Simulation summary

wurtzite AlN with Mg on 8.33% of the cation sites and Si on 8.33% of the cation sites, (0001) film at 0% biaxial strain, one quasi-random Al40Mg4Si4N48 cell by DFT-PBEsol (remark: not checked against measurements) → static permittivity perpendicular to c (at fixed strain) 8.47, static permittivity along c (at fixed strain) 9.99
wurtzite AlN with 16.7% La on the cation sublattice, the La atoms occupying only every other basal plane, fully relaxed Al₄₀La₈N₄₈ supercell by r²SCAN+rVV10 → static permittivity perpendicular to c (at fixed strain) 11.57, static permittivity along c (at fixed strain) 11.61
wurtzite ZnO alloyed with Li and Y at 16.7% and 16.7% of the cation sites, respectively, zero external stress, random alloy modelled by one Zn₃₂Li₈Y₈O₄₈ SQS by DFT (r2SCAN) (remark: not checked against measurements) → static permittivity perpendicular to c (at fixed strain) 10.05, static permittivity along c (at fixed strain) 12.93
Er-doped wurtzite GaN with Er on 8.33% of cation sites, zero external stress, random alloy modelled by one Ga₄₄Er₄N₄₈ SQS by DFT (r2SCAN) (remark: not checked against measurements) → static permittivity perpendicular to c (at fixed strain) 10.04, static permittivity along c (at fixed strain) 11.44
wurtzite AlN alloyed with In and La at 4.17% and 4.17% of the cation sites, respectively, zero external stress, random alloy modelled by one Al₄₄In₂La₂N₄₈ SQS by DFT (r2SCAN) → static permittivity perpendicular to c (at fixed strain) 8.76, static permittivity along c (at fixed strain) 10.30
wurtzite GaN alloyed with Ca and Nb at 16.7% and 8.33% of the cation sites, respectively, zero external stress, random alloy modelled by one Ga₃₆Ca₈Nb₄N₄₈ SQS by hybrid DFT (HSE06) (remark: not checked against measurements) → static permittivity perpendicular to c (at fixed strain) 11.00, static permittivity along c (at fixed strain) 12.70
wz-AlN with Sc on 33.3% of all cation sites, added plane by plane to adjacent (0001) layers, fully relaxed Al₃₂Sc₁₆N₄₈ supercell by DFT (LDA) → static permittivity perpendicular to c (at fixed strain) 10.06, static permittivity along c (at fixed strain) 11.65
wurtzite AlN alloyed with Mg and Hf at 12.5% and 12.5% of the cation sites, respectively, zero external stress, random alloy modelled by one Al₃₆Mg₆Hf₆N₄₈ SQS by hybrid DFT (HSE06) → static permittivity perpendicular to c (at fixed strain) 8.54, static permittivity along c (at fixed strain) 12.10
wurtzite AlN alloyed with Mg and Ta at 25% and 12.5% of the cation sites, respectively, (0001) film, equibiaxial strain -3%, one SQS realization, cell contents Al₃₀Mg₁₂Ta₆N₄₈ by r²SCAN+rVV10 (remark: not checked against measurements) → static permittivity perpendicular to c (at fixed strain) 8.62, static permittivity along c (at fixed strain) 10.30
wurtzite AlN alloyed with Ca and Hf at 8.33% and 8.33% of the cation sites, respectively, (0001) film, equibiaxial strain +1%, one SQS realization, cell contents Al₄₀Ca₄Hf₄N₄₈ by DFT (LDA) (remark: not checked against measurements) → static permittivity perpendicular to c (at fixed strain) 9.22, static permittivity along c (at fixed strain) 11.84
wurtzite Al0.67Sc0.33N with B on 16.7% of the cation sites, (0001) film at +3% biaxial strain, one quasi-random Al24Sc16B8N48 cell by r²SCAN+rVV10 (remark: not checked against measurements) → static permittivity perpendicular to c (at fixed strain) 11.49, static permittivity along c (at fixed strain) 18.56
wurtzite AlN with Mg on 8.33% of the cation sites and Hf on 8.33% of the cation sites, (0001) film at +1% biaxial strain, one quasi-random Al40Mg4Hf4N48 cell by r²SCAN+rVV10 (remark: not checked against measurements) → static permittivity perpendicular to c (at fixed strain) 8.47, static permittivity along c (at fixed strain) 11.12